r²SCAN run on Y3RuGa3Si2 (space group No. 189) finished: theoretical E_gap = 0.0 eV
r²SCAN run on Ta2Nb5Pd2 (space group No. 2) finished: second-order elastic constant C11 = 267 GPa, second-order elastic constant C12 = 141 GPa, second-order elastic constant C13 = 145 GPa, second-order elastic constant C22 = 264 GPa, second-order elastic constant C23 = 162 GPa, second-order elastic constant C33 = 274 GPa